Computed values

Calculations on rhombohedral Zr3C2 (R-3c) with GGA-PBEsol yield a direction-averaged CLTE (PBEsol, full QHA, T = 300 K) of 5.8 ppm/K and a fraction of the positive thermal expansion canceled by negative-Grüneisen modes at 300 K (PBEsol) of 0.0 %.

With PBEsol, fully quasi-harmonic, we obtain for NdAlSi (I41md) a direction-averaged CLTE (PBEsol, full QHA, T = 300 K) of 10.1 ppm/K.

Calculations on double perovskite TaDyBa2O6 (I4/m) with PBEsol, fully quasi-harmonic yield a direction-averaged CLTE (PBEsol, full QHA, T = 300 K) of 10.5 ppm/K.

With GGA-PBEsol, we obtain for monoclinic Zn4Ag2NiYb2 (Cm) a direction-averaged CLTE (PBEsol, full QHA, T = 300 K) of 20.6 ppm/K and a fraction of the positive thermal expansion canceled by negative-Grüneisen modes at 300 K (PBEsol) of 0.0 %.

With PBEsol, fully quasi-harmonic, we obtain for hexagonal molybdenum monophosphide a direction-averaged CLTE (PBEsol, full QHA, T = 300 K) of 5.5 ppm/K.

Calculations on NaCl-type zirconium monoarsenide with PBEsol, fully quasi-harmonic yield a direction-averaged CLTE (PBEsol, full QHA, T = 300 K) of 10.9 ppm/K.

With GGA-PBEsol, we obtain for hexagonal Zr5Sb3As (P6_3/mcm) a direction-averaged CLTE (PBEsol, full QHA, T = 300 K) of 11.0 ppm/K, a fraction of the positive thermal expansion canceled by negative-Grüneisen modes at 300 K (PBEsol) of 0.0 % and a PBEsol-calculated average linear TEC mismatch with a 8 × 10⁻⁶ K⁻¹ target in the range 300–1000 K of 2.9 ppm/K.

With PBEsol, fully quasi-harmonic, we obtain for trigonal Li2NaBr3 (P-3m1) a direction-averaged CLTE (PBEsol, full QHA, T = 300 K) of 77.4 ppm/K.

Calculations on cubic Zr2LiS4 (Fd-3m) with GGA-PBEsol yield a direction-averaged CLTE (PBEsol, full QHA, T = 300 K) of 8.4 ppm/K and a fraction of the positive thermal expansion canceled by negative-Grüneisen modes at 300 K (PBEsol) of 19 %.

Calculations on tetragonal BiDy2N (P4/nmm) with GGA-PBEsol yield a direction-averaged CLTE (PBEsol, full QHA, T = 300 K) of 10.1 ppm/K and a fraction of the positive thermal expansion canceled by negative-Grüneisen modes at 300 K (PBEsol) of 0.0 %.

Calculations on hexagonal AlYSi (P-6m2) with PBEsol, fully quasi-harmonic yield a direction-averaged CLTE (PBEsol, full QHA, T = 300 K) of 11.9 ppm/K.

Calculations on MgPd6BBi (P4/nmm) with GGA-PBEsol yield a direction-averaged CLTE (PBEsol, full QHA, T = 300 K) of 13.2 ppm/K and a fraction of the positive thermal expansion canceled by negative-Grüneisen modes at 300 K (PBEsol) of 0.0 %.